Compound, System, Method, Remark, Result
isolated Sr⁰–Sn⁰ atom pair, "state: lowest found, energy reference: free atoms", scalar-relativistic PBE0, not checked against measurements, E_int at R = 0.7 Å 960.8 eV; E_int at R = 0.8 Å 579.9 eV; E_int at R = 0.9 Å 358.8 eV; E_int at R = 1 Å 231.2 eV; E_int at R = 1.1 Å 154.3 eV; E_int at R = 1.2 Å 105.3 eV
isolated In⁰–Hf⁰ atom pair, "state: lowest found, energy reference: free atoms", scalar-relativistic LDA, "not checked against measurements; lacks spin-orbit coupling, which matters here", E_int at R = 1.1 Å 166.1 eV; E_int at R = 1.2 Å 108.5 eV; E_int at R = 1.3 Å 71.60 eV; E_int at R = 1.4 Å 47.60 eV; E_int at R = 1.5 Å 31.66 eV; E_int at R = 1.6 Å 20.75 eV
isolated H⁰–Pb⁰ atom pair, "state: lowest found, energy reference: free atoms", scalar-relativistic CCSD(T), not checked against measurements, E_int at R = 0.07 Å 8793.3 eV; E_int at R = 0.1 Å 5001.2 eV; E_int at R = 0.125 Å 3409.2 eV; E_int at R = 0.15 Å 2427.4 eV; E_int at R = 0.2 Å 1352.1 eV; E_int at R = 0.25 Å 836.8 eV
isolated He⁰–Na⁰ atom pair, "state: lowest found, energy reference: free atoms", scalar-relativistic CCSD(T), not checked against measurements, E_int at R = 2 Å 0.344 eV; E_int at R = 2.2 Å 0.246 eV; E_int at R = 2.4 Å 0.184 eV; E_int at R = 2.6 Å 0.138 eV; E_int at R = 2.8 Å 0.103 eV; E_int at R = 3 Å 0.076 eV
isolated Ar⁰–Lu⁰ atom pair, "state: lowest found, energy reference: free atoms", scalar-relativistic Hartree-Fock, not checked against measurements, E_int at R = 2.2 Å 2.413 eV; E_int at R = 2.4 Å 1.439 eV; E_int at R = 2.6 Å 0.937 eV; E_int at R = 2.8 Å 0.635 eV; E_int at R = 3 Å 0.417 eV; E_int at R = 3.25 Å 0.252 eV
isolated He⁰–Y⁰ atom pair, "state: lowest found, energy reference: free atoms", scalar-relativistic Hartree-Fock, not checked against measurements, E_int at R = 0.07 Å 9328.8 eV; E_int at R = 0.1 Å 5463.4 eV; E_int at R = 0.125 Å 3794.6 eV; E_int at R = 0.15 Å 2752.6 eV; E_int at R = 0.2 Å 1592.9 eV; E_int at R = 0.25 Å 1021.8 eV
an isolated pair of neutral N and Pt atoms, "lowest electronic state found, relative to the separate atoms", scalar-relativistic MP2, not checked against measurements, E_int at R = 0.2 Å 8549.6 eV; E_int at R = 0.25 Å 5270.7 eV; E_int at R = 0.3 Å 3436.2 eV; E_int at R = 0.35 Å 2303.2 eV; E_int at R = 0.4 Å 1594.9 eV; E_int at R = 0.45 Å 1139.4 eV
isolated Ru⁰–Pd⁰ atom pair, "state: lowest found, energy reference: free atoms", scalar-relativistic MP2, not checked against measurements, E_int at R = 1.6 Å 8.215 eV
isolated Ni⁰–Pt⁰ atom pair, "state: lowest found, energy reference: free atoms", scalar-relativistic ωB97M-V, not checked against measurements, E_int at R = 0.35 Å 7706.6 eV; E_int at R = 0.4 Å 5218.5 eV; E_int at R = 0.45 Å 3662.1 eV; E_int at R = 0.5 Å 2635.7 eV; E_int at R = 0.6 Å 1399.2 eV; E_int at R = 0.7 Å 758.9 eV
an isolated pair of neutral Zr and Cs atoms, "lowest electronic state found, relative to the separate atoms", scalar-relativistic Hartree-Fock, not checked against measurements, E_int at R = 2.4 Å 2.696 eV; E_int at R = 2.6 Å 1.557 eV; E_int at R = 2.8 Å 0.932 eV; E_int at R = 3 Å 0.549 eV
isolated K⁰–Br⁰ atom pair, "state: lowest found, energy reference: free atoms", scalar-relativistic ωB97M-V, not checked against measurements, E_int at R = 1.1 Å 86.73 eV; E_int at R = 1.2 Å 58.59 eV; E_int at R = 1.3 Å 40.75 eV; E_int at R = 1.4 Å 29.42 eV; E_int at R = 1.5 Å 20.80 eV; E_int at R = 1.6 Å 14.21 eV
isolated Sc⁰–Mn⁰ atom pair, "state: lowest found, energy reference: free atoms", scalar-relativistic PBE0, not checked against measurements, E_int at R = 0.5 Å 996.2 eV; E_int at R = 0.6 Å 528.8 eV; E_int at R = 0.7 Å 283.7 eV; E_int at R = 0.8 Å 159.8 eV; E_int at R = 0.9 Å 93.53 eV; E_int at R = 1 Å 56.06 eV
isolated Ni⁰–Hf⁰ atom pair, "state: lowest found, energy reference: free atoms", scalar-relativistic MP2, "not checked against measurements; lacks spin-orbit coupling, which matters here; far from CCSD(T), as second order isn't enough", E_int at R = 1.3 Å 22.16 eV; E_int at R = 1.4 Å 10.55 eV; E_int at R = 1.6 Å -0.460 eV; E_int at R = 1.8 Å -4.511 eV
an isolated pair of neutral P and Sn atoms, "lowest electronic state found, relative to the separate atoms", scalar-relativistic LDA, not checked against measurements, E_int at R = 0.6 Å 809.5 eV; E_int at R = 0.7 Å 491.9 eV; E_int at R = 0.8 Å 295.5 eV; E_int at R = 0.9 Å 181.1 eV; E_int at R = 1 Å 114.5 eV; E_int at R = 1.1 Å 74.21 eV
an isolated pair of neutral Cl and I atoms, "lowest electronic state found, relative to the separate atoms", scalar-relativistic CCSD(T), not checked against measurements, E_int at R = 0.4 Å 2967.4 eV; E_int at R = 0.45 Å 2161.5 eV; E_int at R = 0.5 Å 1625.5 eV; E_int at R = 0.6 Å 965.0 eV; E_int at R = 0.7 Å 579.7 eV; E_int at R = 0.8 Å 366.6 eV
an isolated pair of neutral Rb and Ba atoms, "lowest electronic state found, relative to the separate atoms", scalar-relativistic Hartree-Fock, not checked against measurements, E_int at R = 3.75 Å 0.497 eV; E_int at R = 4 Å 0.350 eV